Calculations on CH3C(O)CC(CH3)O adsorbed on Mo(110) already carrying 11.4 O adatoms per square nanometre (1.75 nm² cell) with RPBE//rev-vdW-DF2 (remark: the same calculation in rev-vdW-DF2 missed its lab check on clean surfaces; the layer has a lower arrangement that the search missed; the clean surface's cell may differ in width) yield an adsorption energy relative to that on the clean surface (positive = destabilized) of 1.57 eV.

Calculations on Ru(Me-amd)2(CO)2 adsorbed on Ru(0001) precovered with 5.0 CH3 per nm² (1.59 nm² cell, Me-amd: N,N'-dimethylacetamidinate) with optB88-vdW//rev-vdW-DF2 (remark: the same calculation in rev-vdW-DF2 missed its lab check on clean surfaces; it binds differently on the clean surface) yield an adsorption energy relative to that on the clean surface (positive = destabilized) of 2.17 eV.